Simulation summary

G0W0@r2SCAN predicts that AcPt3 (space group Pm-3m) has a lifetime of electrons at 2 eV by G0W0 of 13.2 fs, an inelastic mean free path of electrons at 2 eV by G0W0 of 5.6 nm, an inelastic mean free path of electrons at 5 eV by G0W0 of 2.5 nm, a lifetime of holes at 2 eV by G0W0 of 5.8 fs and an inelastic mean free path of holes at 2 eV by G0W0 of 1.3 nm.